First-principles data

formula; symmetry; case; theory; remark; ²⁹Si A-tensor principal component of least magnitude [MHz]; middle principal silicon-29 HFC value by magnitude [MHz]; silicon-29 hyperfine interaction along the principal axis of strongest coupling [MHz]
4H-SiC; P63mc; vanadium (V, which isn't a vacancy) on Si's site next to a vacancy of C, 4H polytype, charge +2, spin 1/2, on the hexagonal site of C and the quasi-cubic site of Si, about Cs symmetry, nucleus: Si with 4 C at 1.88 to 1.90 Å, 3.23 Å from the atom with the most spin, mean of 2 alike; HSE06; the isotropic part lacks core polarization; -10.5; -11.2; -13.5